Sr2BaGa (P4mm, No. 99) | HSE06 | elastic stiffness coefficient c13: 9.49 GPa | elastic stiffness coefficient c33: 24.68 GPa | elastic stiffness coefficient c44: 11.45 GPa | isotropic Poisson ratio (VRH): 0.213 | v_L (polycrystal): 2.951 km/s | polycrystalline transverse sound velocity: 1.782 km/s
Ga2AlBSb4 (I-42m, No. 121) | PBEsol | elastic stiffness coefficient c13: 44.05 GPa | elastic stiffness coefficient c33: 94.72 GPa | elastic stiffness coefficient c44: 47.36 GPa | isotropic Poisson ratio (VRH): 0.246 | theoretical Vickers hardness (H_v, empirical model): 5.718 GPa | v_L (polycrystal): 4.570 km/s
Bi2S2Se (R-3m, No. 166) | rev-vdW-DF2 | elastic stiffness coefficient c13: 23.15 GPa | elastic stiffness coefficient c33: 41.52 GPa | elastic stiffness coefficient c44: 26.13 GPa | isotropic Poisson ratio (VRH): 0.245
Mn4Pd3Ni (P4/mmm, No. 123) | PBEsol | elastic stiffness coefficient c13: 146.7 GPa | elastic stiffness coefficient c33: 195.7 GPa | elastic stiffness coefficient c44: 98.95 GPa | largest atomic spin magnetic moment: 3.943 μB | isotropic Poisson ratio (VRH): 0.332 | v_L (polycrystal): 5.118 km/s
Al2BPAs2 (P3m1) | PBEsol | elastic stiffness coefficient c13: 47.87 GPa | elastic stiffness coefficient c33: 210.2 GPa | elastic stiffness coefficient c44: 40.32 GPa | isotropic Poisson ratio (VRH): 0.272 | theoretical Vickers hardness (H_v, empirical model): 6.945 GPa | v_L (polycrystal): 6.406 km/s
Na4BaP2 (R-3m, No. 166) | PBEsol | elastic stiffness coefficient c13: 14.81 GPa | elastic stiffness coefficient c33: 48.35 GPa | elastic stiffness coefficient c44: 16.87 GPa | isotropic Poisson ratio (VRH): 0.244 | v_L (polycrystal): 4.496 km/s | polycrystalline transverse sound velocity: 2.615 km/s
VZnAl2 (I-4m2) | HSE06 | elastic stiffness coefficient c13: 56.45 GPa | elastic stiffness coefficient c33: 239.9 GPa | elastic stiffness coefficient c44: 94.75 GPa | isotropic Poisson ratio (VRH): 0.233 | v_L (polycrystal): 6.862 km/s | polycrystalline transverse sound velocity: 4.048 km/s
LaTiO (P4/nmm) | HSE06 | elastic stiffness coefficient c13: 59.04 GPa | elastic stiffness coefficient c33: 193.3 GPa | elastic stiffness coefficient c44: 56.84 GPa | largest atomic spin magnetic moment: 0.645 μB | isotropic Poisson ratio (VRH): 0.254 | v_L (polycrystal): 5.480 km/s
Cu2AuIn (P4/mmm) | HISS | elastic stiffness coefficient c13: 107.3 GPa | elastic stiffness coefficient c33: 131.1 GPa | elastic stiffness coefficient c44: 73.18 GPa | isotropic Poisson ratio (VRH): 0.342 | v_L (polycrystal): 3.853 km/s | polycrystalline transverse sound velocity: 1.891 km/s
Y2CuSn (P4/mmm) | HSE06 | elastic stiffness coefficient c13: 53.70 GPa | elastic stiffness coefficient c33: 95.86 GPa | elastic stiffness coefficient c44: 45.08 GPa | isotropic Poisson ratio (VRH): 0.279 | v_L (polycrystal): 4.261 km/s | polycrystalline transverse sound velocity: 2.358 km/s
TiSi3C4 (R3m, No. 160) | GFN1-xTB (tight binding) | elastic stiffness coefficient c13: 99.37 GPa | elastic stiffness coefficient c33: 331.7 GPa | elastic stiffness coefficient c44: 64.59 GPa | isotropic Poisson ratio (VRH): 0.291
CdHfZn (I4mm, No. 107) | HSE06 | elastic stiffness coefficient c13: 64.01 GPa | elastic stiffness coefficient c33: 123.8 GPa | elastic stiffness coefficient c44: 64.23 GPa | isotropic Poisson ratio (VRH): 0.279 | v_L (polycrystal): 3.785 km/s | polycrystalline transverse sound velocity: 2.096 km/s
HgZn2S3 (R3m) | LDA | elastic stiffness coefficient c13: 52.18 GPa | elastic stiffness coefficient c33: 137.3 GPa | elastic stiffness coefficient c44: 20.54 GPa | isotropic Poisson ratio (VRH): 0.348 | v_L (polycrystal): 4.348 km/s | polycrystalline transverse sound velocity: 2.098 km/s
ordered Mg0.4Zn0.6Se0.8Te0.2 (R3m, No. 160) | PBEsol | elastic stiffness coefficient c13: 33.43 GPa | elastic stiffness coefficient c33: 98.62 GPa | elastic stiffness coefficient c44: 11.95 GPa | isotropic Poisson ratio (VRH): 0.346 | v_L (polycrystal): 4.104 km/s | polycrystalline transverse sound velocity: 1.994 km/s
SrSbBiO6 (P312, No. 149) | optPBE-vdW | elastic stiffness coefficient c13: 46.64 GPa | elastic stiffness coefficient c33: 85.95 GPa | elastic stiffness coefficient c44: 37.28 GPa | isotropic Poisson ratio (VRH): 0.293 | v_L (polycrystal): 4.750 km/s | polycrystalline transverse sound velocity: 2.570 km/s
RbCuS (P6_3/mmc, No. 194) | HSE06 | elastic stiffness coefficient c13: 15.10 GPa | elastic stiffness coefficient c33: 62.23 GPa | elastic stiffness coefficient c44: 18.37 GPa | isotropic Poisson ratio (VRH): 0.239 | v_L (polycrystal): 4.230 km/s | polycrystalline transverse sound velocity: 2.478 km/s